First-principles data

crystal	symmetry	system	theory	remark	result
V_C near the interface of SiO$_{2}$ on the polar faces of 4H-SiC	-	4H-SiC(0001)/SiO$_{2}$, Si face, interface 1, 6.4 Å inside the SiC, site coordination 4 Si	HISS	one site in one model; shallow levels aren't counted	stable charge state at the VBM of 4H-SiC 2 e; most stable charge state when E$_{F}$ lies at the CBM of 4H-SiC -2 e
La-doped layered hexagonal Al$_{0.75}$Sc$_{0.25}$N (16.7% of cation sites, layers held flat)	-	+3% biaxial strain relative to the wurtzite phase's (0001) plane, one Al$_{28}$Sc$_{12}$La$_{8}$N$_{48}$ SQS cell	r2SCAN+rVV10	-	effective coordination of N atoms 3.4; average bond length l$_{av}$ of N 1.970 angstrom
clean Rh(111)	-	C atom (bonded to 3 H and C) of intact adsorbed EtOH, 1.01 nm⁻² coverage	r2SCAN+rVV10	-	C-H bond length (min) 1.09 angstrom; maximum bond distance r$_{max}$(C–H) 1.10 angstrom; internuclear distance of the carbon-carbon bond 1.50 angstrom; height relative to the topmost heavy atom of the surface before adsorption 3.3 angstrom
amorphous oxide of Ga and Zn in the atomic ratio 1:5	-	O atom (bonded to 1 Ga and 3 Zn at 1.88 to 2.17 Å), defect-free quenched configuration #1	DFT-r2SCAN	such values missed their lab check; a learned potential made the glass; the sign means little, as η is near 1	nuclear quadrupole coupling constant C_Q of ¹⁷O -2.42 MHz; electric field gradient asymmetry parameter 0.98
In-Ga-Zn oxide (amorphous, 2:1:1 metal atomic ratio)	-	Zn atom (neighbours O at 1.95, 1.99, 2.03 and 2.46 Å; H at 1.70 Å; nearest metal Zn at 2.92 Å; 1.7 Å from the defect) at an O vacancy holding one H (charge +1; as H on metal; the missing O was bonded to 1 In, 1 Ga and 2 Zn; nearest metals In at 1.9 Å, Zn at 2.0 Å, Zn at 2.1 Å, Ga at 2.2 Å and Ga at 3.6 Å)	r2SCAN ΔSCF	not checked against measurements; a learned potential made the glass; without the cell's charged background, about 0.2 eV higher per unit of positive charge	Zn 2p core-level binding energy shift relative to the Zn average in the defect-free film 0.18 eV
rutile TiO2 with 1 Hf for Ti in 8 formula units	-	(101) film clamped to the lattice of MoO2, space group P1, the ideal rutile cell's axes, single domain at 0 K and fixed strain	DFT (LDA)	the same calculation in r2SCAN+rVV10 missed its lab check; for one orientation of the dopants; the cell is polar, so this may be a frozen ferroelectric's response; r2SCAN+rVV10 missed a lab check of how strain shifts anatase's soft mode; undoped rutile TiO2 comes out much too soft	induced out-of-plane polarisation at a field of 1 MV/cm, in the softer sense 14.11 μC cm⁻²; out-of-plane W$_{st}$ at 1 MV/cm (softer field polarity) 6.31 J/cm³
clean Si(001)-2×1	-	reaction SiH2Cl2(g) → SiHCl2* + H* (dissociative adsorption; SiHCl2 goes to the Ge atom and H to the Si atom) at the two atoms of one dimer (bare Si and bare Ge), 2.36 nm² cell	rev-vdW-DF2//r2SCAN+rVV10	not checked against measurements	binding energy before reaction (negative if bound) -0.50 eV; energy of reaction, from isolated reactants to product -1.79 eV
LaPt2Si2	P4/nmm	r2SCAN structure	HSE06 + Boltzmann transport with a constant mean free path	the same calculation in r2SCAN missed its lab check; the mean Hall coefficient's sign depends on the scattering that is assumed; so anisotropic that a polycrystal's value can lie far from the mean	low-field Hall coefficient R$_{0}$ for H ∥ a at T = 295 K -0.863 ×10⁻¹⁰ m³/C; ordinary part of the weak-field Hall coefficient at 295 K for H//c (R$_{H}$ < 0 if electron-like) 0.622 ×10⁻¹⁰ m³/C; ordinary Hall effect (OHE) coefficient averaged over orientations at 295 K (weak field, negative for electrons) -0.368 ×10⁻¹⁰ m³/C